Q: What does GGA-PBEsol give for PbZn₇O₈ (lead zinc oxide) (P3m1, trigonal)?
A: The volume is 12.7 Å³/atom.

Q: What does HSE give for NbMoSe₄ (niobium molybdenum selenide) (Cmm2, orthorhombic)?
A: The calculated electronic band gap is 0.00 eV.

Task: estimate the rVV10 result for C₁₀H₈Br₂F₂Sb₂Ni (P-1, triclinic).
Answer: volume 13.0 Å³/atom

Q: What does HISS give for VPt₂S₆ (vanadium platinum sulfide) (R-3, rhombohedral) (spins alternating (0001) planes) (remark: doubtful: the run may have ended in a false, metastable or unconverged electronic or spin state)?
A: The maximum site-projected spin moment is 1.807 μB.

Q: What does MS1 give for BeZnPb2As4 (Fmm2)?
A: The average DOS within approximately ±0.4 eV of the Fermi level is 0.105 states/eV per atom.

Q: What does HSE12s give for Pd2CdAuZn (Cmcm)?
A: The average DOS within approximately ±0.2 eV of the Fermi level is 0.236 states/eV per atom.

Q: What does SevenNet-l3i5 (machine-learned potential) give for Zr₈SiC₃ (R-3m, rhombohedral)?
A: The isotropic shear modulus μ (Hill approximation) is 39.93 GPa, the Hill Young's modulus EH is 105.8 GPa, the c11 is 190.5 GPa, the c12 is 77.30 GPa, the c13 is 61.03 GPa and the c33 is 141.5 GPa.

Task: estimate the rev-vdW-DF2 result for ZrS₂ (zirconium sulfide) (P6₃mc, hexagonal) (-1% biaxial strain in the (0001) plane).
Answer: calculated lowest direct bandgap 1.547 eV